Calculated properties

DFT-r2SCAN predicts that an O atom (bonded to 1 In, 1 Ga and 1 Zn at 1.83 to 2.10 Å) in amorphous InGaZnO4 (cooled at 270 K/ps) (defect-free, quenched sample 1) (remark: such values missed their lab check; a learned potential made the glass; the sign means little, as η is near 1) has a quadrupole coupling C_Q of ¹⁷O of -2.39 MHz and a field-gradient asymmetry η of 0.93.